Computed values

C(110):H diamond, neutral P atom on C's site, lateral cell area of 1.07 nm² by r²SCAN+rVV10 (remark: a carrier lies partly on the slab's underside; its electronic state is in doubt) → Bader partial charge on phosphorus in the 2nd atomic layer 3.13 e, Bader partial charge on phosphorus in the 3rd atomic layer 3.20 e, QTAIM charge of the P atom in the fourth atomic layer 3.22 e, net Bader charge on the P atom, fifth atomic layer 3.23 e
orthorhombic MgZnO2 (Pmc2_1), P atom occupying an O lattice site, ordered alloy, Wyckoff position 2a, neighbors: 2 Mg + 2 Zn, mean distance 1.98 Å by r2SCAN → Bader charge of the P atom in charge state +7 3.89 e, Bader charge of the P atom in charge state +5 2.34 e, Bader charge of the P atom in charge state +3 1.08 e, Bader charge of the P atom in charge state 0 -1.09 e, Bader charge of the P atom in charge state -1 -1.61 e